[HSE06-D3(BJ)//r2SCAN+rVV10] bare α-Al2O3(0001), reaction Al(acac)* + Hacac(g) → Al(acac)2* + H* (on O) at a top Al atom (originally bonded to 3 O), 1.37 nm² cell (remark: not checked against measurements; a state may be metastable; crowded by its periodic images): reaction energy of the ligand's uptake = -2.64 eV
[r2SCAN+rVV10] amorphous-phase AlF3, reaction AlH2* + F* + H2(g) → AlH3* + HF(g) at a top Al atom (originally bonded to 5 F), 1.39 nm² surface cell (remark: not checked against measurements; a state may be metastable; one site of one small amorphous model): reaction energy of the ligand's uptake = 2.35 eV
[rev-vdW-DF2//r2SCAN+rVV10] amorphous HfO2 with 6.7×10¹⁴ F atoms/cm², reaction Hf(hfac)3* + F* + Hhfac(g) → Hf(hfac)4* + HF(g) at a top Hf atom (originally bonded to 5 F and 1 O), 1.19 nm² surface cell (remark: not checked against measurements; a state may be metastable; crowded by its periodic images; one patch of a glass that a learned potential made; the surface is metastable, as it has a lower form): reaction energy of the ligand's uptake = 1.49 eV
[HSE06-D3(BJ)//r2SCAN+rVV10] β-ZrF4(100) with one extra ZrF4 unit, reaction Zr(py)* + pyridine(g) → Zr(py)2* (py = pyridine) at the added Zr atom (originally bonded to 6 F), 1.54 nm² surface cell (remark: not checked against measurements; a state may be metastable; crowded by its periodic images): reaction energy of the ligand's uptake = -1.32 eV